According to r²SCAN+rVV10, wurtzite Al0.67Sc0.33N with Y on 8.33% of the cation sites ((0001) film at -3% biaxial strain, one quasi-random Al28Sc16Y4N48 cell) (remark: not checked against measurements) has an open-circuit LA velocity along c, vL^D of 8.80 km s⁻¹.